formula & symmetry & system & theory & remark & result & experimental value \\
\hline
aluminium antimonide & - & (001) biaxial strain, ε = +3% & DFT-PBEsol & - & longitudinal speed of sound in a polycrystal 4.537 km/s; transverse speed of sound in a polycrystal 2.624 km/s; elastic Debye temperature 279.1 K & unstrained AlSb (F-43m): longitudinal speed of sound 4.85 km/s (298 K), transverse speed of sound 2.84 km/s, Debye temperature 292 K \\
molybdenum & - & at 7.5 GPa & DFT-PBEsol & - & density of states within about 0.2 eV of the Fermi level 0.613 states/eV per atom; mean Fermi velocity 8.193 10⁵ m/s; shear modulus (Hill average) 134.6 GPa; Young's modulus (Hill average) 353.0 GPa; elastic constant C11 538.7 GPa; elastic constant C12 199.1 GPa & Mo (Im-3m) at ambient pressure: shear modulus 122 GPa (298 K), Young's modulus 324 GPa (wire), C11 460 GPa (single crystal, 293 K, ultrasonic); Mo (bcc, Im-3m) at ambient pressure: C12 173 GPa \\
B2 cobalt monoaluminide & Pm-3m, No. 221 & - & DFT-PBEsol & without LO-TO splitting & top optical phonon 343 cm⁻¹ & - \\
ordered Sc₀.₅Al₀.₅N & P4/mmm, No. 123 & - & PET-OMAD-S (machine-learned potential) & - & transverse speed of sound in a polycrystal 6.437 km/s; elastic Debye temperature 981.9 K & - \\